Calculated properties

At the r²SCAN level, Cr5Sb4 [I4/m] shows a Bader volume averaged over Cr sites of 13.4 Å³ and a Bader volume averaged over Sb sites of 30.1 Å³.

At the r²SCAN level, ScHf2Zr8 [P-1] shows a Bader volume averaged over Sc sites of 14.0 Å³, a Bader volume averaged over Hf sites of 28.7 Å³ and a Bader volume averaged over Zr sites of 23.2 Å³.

At the r²SCAN level, Y11Ir4Zn9 [Cmmm] shows a g(EF) of 0.51 per eV per atom.

According to HSE06, La4SeS3 [Pm-3m] has a calculated band-gap energy of 0.00 eV.

At the r²SCAN level, La4Zn3O9 [Pnma] shows a V/N of 13.9 Å³/atom.

At the r²SCAN level, MnPd15Sb4 [P4/mmm] shows a total magnetic moment per atom of 0.24 μ_B/atom.

At the r2SCAN shifted to the HSE06 gap level, Rb2KF3 [Immm] shows a lowest photon energy with direct absorption coefficient α_dir ≥ 1 μm⁻¹ of 7.89 eV, a calculated E_onset − Eg of 0.10 eV, a lowest photon energy with direct absorption coefficient α_dir ≥ 10 μm⁻¹ of 8.78 eV, an optical absorption coefficient for vertical transitions at a wavelength of 589 nm of 0.00 per μm and an ideal solar conversion efficiency of a 0.5 micron thick PV cell without phonon-assisted absorption of 0.0 %.

At the r²SCAN level, SrAu6Ge2 [P4/mmm] shows a reflectance trough wavelength of 580 nm and a reflectivity at the bottom of the spectral dip of 58 %.